r2SCAN+rVV10 gives the (001) surface of BiCaZr (I4/mmm, tetragonal) a work function of 2.40 eV.
DFT-r2SCAN predicts that the (110) surface of WCr2 (I4/mmm) (no spin) has a work function of 4.86 eV.
r2SCAN+rVV10 predicts that Sc2OsZn (Fm-3m) has a bulk modulus of 133 GPa.
DFT-r2SCAN predicts that the (120) surface of ordered Mg0.2Zn0.8Te (I-4, tetragonal) has a surface energy of 0.33 J/m².